compound	symmetry	case	method	result
InBiSe2	C2/m	-	SCAN+rVV10	average DOS within approximately ±0.4 eV of the Fermi level 0.067 states/eV per atom
Ba2FeCu3Ga10	Cm	under 7.5 GPa pressure	HSE	average DOS within approximately ±0.4 eV of the Fermi level 0.246 states/eV per atom
Au8In2SnPbSb4	Cmmm	+4.5% shear strain between [100] and [010]	GGA-PBEsol	average DOS within approximately ±0.4 eV of the Fermi level 0.429 states/eV per atom; E_strain -0.101 meV/atom; τ_shear -0.015 GPa
NpNi2Sn2	I4/mmm	-	HSE	average DOS within approximately ±0.4 eV of the Fermi level 0.501 states/eV per atom
Pd9NiAg2	P4/mmm	-1% biaxial strain parallel to (001)	GGA-PBEsol	average DOS within approximately ±0.4 eV of the Fermi level 1.264 states/eV per atom; spin polarization near the Fermi level -20.16 %; E_strain 1.621 meV/atom; average in-plane stress (tensile positive) -1.725 GPa
Mn2Ag2AsS6	C2/m	spins ferromagnetic	OFR2	average DOS within approximately ±0.4 eV of the Fermi level 0.495 states/eV per atom; spin polarization near the Fermi level -38.52 %; maximum site-projected spin moment 2.235 μB
TaTiSi4	P2/c	-1.5% biaxial strain parallel to (100)	r²SCAN	average DOS within approximately ±0.4 eV of the Fermi level 0.258 states/eV per atom; E_strain 7.764 meV/atom; average in-plane stress (tensile positive) -6.087 GPa
TaFeN4	P21212	fixed FeRuN4 cell	OFR2	average DOS within approximately ±0.4 eV of the Fermi level 0.456 states/eV per atom
Hf4TaSe5Te5	P3m1	-	r²SCAN+rVV10	average DOS within approximately ±0.4 eV of the Fermi level 0.280 states/eV per atom
Ta5CoRu5Pt	Imm2	-	r²SCAN	average DOS within approximately ±0.4 eV of the Fermi level 0.712 states/eV per atom
Ag4SeF2	P21/m	-	r²SCAN+D3(BJ)	average DOS within approximately ±0.4 eV of the Fermi level 0.192 states/eV per atom
Zr8Co3Cu	C222	-	LDA	average DOS within approximately ±0.4 eV of the Fermi level 1.239 states/eV per atom
NbSiC2	P3m1	-	vdW-DF-cx	average DOS within approximately ±0.4 eV of the Fermi level 0.352 states/eV per atom
TiNiAl6	C2/m	83% unlike-species pairs, C2/m ordering	BLYP	average DOS within approximately ±0.4 eV of the Fermi level 0.440 states/eV per atom
SrCa3Pt2Pd	R3m	25% unlike-species pairs, R3m ordering	r²SCAN+SOC	average DOS within approximately ±0.4 eV of the Fermi level 0.312 states/eV per atom
Ta5Nb5Mn2	Pmmm	-	optB88-vdW	average DOS within approximately ±0.4 eV of the Fermi level 1.036 states/eV per atom